Computed values

LAK ΔSCF on r²SCAN geometries run on low-density a-InGaZnO4 (ρ = 4.75 g/cm³), O atom (neighbours Zn at 1.90 Å (which has 4 O), Zn at 1.95 Å (4 O), In at 2.08 Å (5 O), Zn at 2.15 Å (3 O); 3.63 Å from the defect) at an O vacancy holding one H (charge +1; as H on metal; the missing O was bonded to 2 In and 1 Ga; nearest metals Ga at 1.9 Å, In at 2.4 Å, In at 2.9 Å, Zn at 3.3 Å and Zn at 4.0 Å) (remark: not checked against measurements; a learned potential made the glass; without the cell's charged background, about 0.2 eV higher per unit of positive charge) finished: core-level O 1s binding-energy shift (relative to its element's mean in the defect-free film) = -0.23 eV
PBEsol ΔSCF on r²SCAN+rVV10 geometries run on clean Mo(110) surface, O atom (bonded to N, and to 2 Mo of the surface) of intact adsorbed NO, adsorbed at a surface density of 0.89 × 10¹⁴ per cm² (remark: not checked against measurements) finished: core-level O 1s binding-energy shift (relative to O bonded to 2 H in gaseous H2O, after adding the adsorbate-free surface's work function) = -3.59 eV
HSE06 ΔSCF on r²SCAN+rVV10 geometries run on amorphous HfO2 surface with OH at an areal density of 6.7 nm⁻², O atom (bonded to H and O; accepting an H bond from O, donating an H bond to O) of intact adsorbed H2O2, adsorbed at a surface density of 0.84 × 10¹⁴ per cm² (remark: not checked against measurements; one small patch, and a learned potential made the glass; less sure, as electrons probably drifted into a level that the hole pulls down) finished: core-level O 1s binding-energy shift (relative to O bonded to H and O in gaseous H2O2) = -2.82 eV
r²SCAN ΔSCF on r²SCAN+rVV10 geometries run on clean W(110) surface, O atom (bonded to C, and to 3 W of the surface) of intact adsorbed acetone, adsorbed at a surface density of 0.88 × 10¹⁴ per cm² (remark: not checked against measurements) finished: core-level O 1s binding-energy shift (relative to O bonded to C in gaseous acetone, after adding the adsorbate-free surface's work function) = -1.05 eV, initial-state part of the O 1s shift (relative to O bonded to C in gaseous acetone, after adding the adsorbate-free surface's work function) = 3.06 eV, final-state (screening) part of the O 1s shift (relative to O bonded to C in gaseous acetone, after adding the adsorbate-free surface's work function) = -4.11 eV
HSE06 ΔSCF on r²SCAN geometries run on amorphous Ga2O3, O atom (neighbours Ga at 1.89 Å (which has 5 O), Ga at 2.05 Å (5 O), Ga at 2.07 Å (4 O), Ga at 2.16 Å (5 O); 3.45 Å from the defect) at an O vacancy (charge +2; the missing O was bonded to 3 Ga; nearest metals Ga at 2.4 Å, Ga at 2.5 Å, Ga at 2.6 Å, Ga at 3.5 Å and Ga at 3.5 Å) (remark: not checked against measurements; a learned potential made the glass; includes a lasting rearrangement of the glass; without the cell's charged background, about 0.2 eV higher per unit of positive charge) finished: core-level O 1s binding-energy shift (relative to its element's mean in the defect-free film) = 0.01 eV
PBEsol ΔSCF on r²SCAN geometries run on alpha-quartz SiO2 (P3221), Hf on Si's site next to interstitial O, charge -2, atom: O with 1 Si at 1.70 Å and 1 Hf at 2.01 Å, part of the defect (remark: such values missed their lab check) finished: core-level O 1s binding-energy shift (relative to the perfect crystal) = -4.26 eV
LAK ΔSCF on r²SCAN geometries run on In-Ga-Zn oxide (amorphous, 2:1:2 metal atomic ratio), O atom (neighbours Zn at 1.88 Å (which has 3 O), Zn at 1.94 Å (4 O), In at 2.03 Å (6 O); 3.02 Å from the defect) at an O vacancy (charge 0; the missing O was bonded to 1 In and 3 Zn; nearest metals Zn at 1.5 Å, Zn at 1.6 Å, In at 2.0 Å, Zn at 3.1 Å and Ga at 3.6 Å) (remark: not checked against measurements; a learned potential made the glass) finished: core-level O 1s binding-energy shift (relative to its element's mean in the defect-free film) = -0.52 eV
LAK ΔSCF on r²SCAN geometries run on In-Ga-Zn oxide (amorphous, 4:2:3 metal atomic ratio), O atom (neighbours Ga at 1.82 Å (which has 4 O), In at 2.06 Å (5 O), Zn at 2.11 Å (5 O)), pristine, quenched model 6 (remark: not checked against measurements; a learned potential made the glass) finished: core-level O 1s binding-energy shift (relative to its element's mean in the defect-free film) = -0.42 eV
r²SCAN ΔSCF on r²SCAN+rVV10 geometries run on bare Pt(111), O atom (in CO; bonded to C) of the adsorbed product of the step Ru(dmbd)(CO)3 → Ru(dmbd)(CO)2* + CO* (dmbd = 2,3-dimethylbutadiene), coverage 0.94 per nm² (remark: not checked against measurements; the program warned about the relaxation's electronic state; the product may have lower forms) finished: core-level O 1s binding-energy shift (relative to O bonded to C in gaseous Ru(dmbd)(CO)3, after adding the adsorbate-free surface's work function) = -2.99 eV, initial-state part of the O 1s shift (relative to O bonded to C in gaseous Ru(dmbd)(CO)3, after adding the adsorbate-free surface's work function) = -0.09 eV, final-state (screening) part of the O 1s shift (relative to O bonded to C in gaseous Ru(dmbd)(CO)3, after adding the adsorbate-free surface's work function) = -2.90 eV
HSE06 ΔSCF run on SiO2 film on the Si(001) substrate, O atom (bonded to 2 Si at 1.63 Å with an angle of 128°; 3.2 Å from the defect's centre; 2.1 Å into the amorphous SiO2 from the interface) at an O dangling bond (backed by one Si) with Cl in place of the O (charge 0; 4.0 Å into the amorphous SiO2 from the interface) in a stack (remark: atoms' shifts narrowly missed their lab check; one small model of the interface) finished: core-level O 1s binding-energy shift (relative to the mean line inside the amorphous SiO2 without the defect) = -0.56 eV
r²SCAN ΔSCF on r²SCAN+rVV10 geometries run on hydroxylated monoclinic ZrO2(-111), with 4.5 bridging OH per nm², O atom (in C7H12HfNO; bonded to H and Hf, and to Zr of the surface; accepting an H bond from O) of the adsorbed product of the step O-Hf(C5H5)(NMe2)2* + H2O → O-Hf(C5H5)(NMe2)(OH)* + HNMe2 (earlier: HfCp(NMe2)3 binds at O-H and loses NMe2 as HNMe2), coverage 0.75 per nm² (remark: not checked against measurements; the product may have lower forms) finished: core-level O 1s binding-energy shift (relative to O bonded to 2 H in gaseous H2O) = -3.17 eV, initial-state part of the O 1s shift (relative to O bonded to 2 H in gaseous H2O) = 0.26 eV, final-state (screening) part of the O 1s shift (relative to O bonded to 2 H in gaseous H2O) = -3.43 eV
r²SCAN ΔSCF on r²SCAN+rVV10 geometries run on bare Ru(0001), O atom (in C4H10AlO; bonded to C and Al, and to Ru of the surface) of reacted AlMe2(OiPr) (split into C4H10AlO (on Ru) and CH3 (on Ru)), coverage 0.99 per nm² (remark: not checked against measurements; other products may be lower) finished: core-level O 1s binding-energy shift (relative to O bonded to C and Al in gaseous AlMe2(OiPr), after adding the adsorbate-free surface's work function) = -0.63 eV, initial-state part of the O 1s shift (relative to O bonded to C and Al in gaseous AlMe2(OiPr), after adding the adsorbate-free surface's work function) = 2.11 eV, final-state (screening) part of the O 1s shift (relative to O bonded to C and Al in gaseous AlMe2(OiPr), after adding the adsorbate-free surface's work function) = -2.74 eV